Computed values

[r2SCAN] Cu4 Ga1 Sn3 Sr2 [P-4m2, No. 115], neutral interstitial xenon atom, 30-atom cell: max. displacement of host atoms = 2.481 angstrom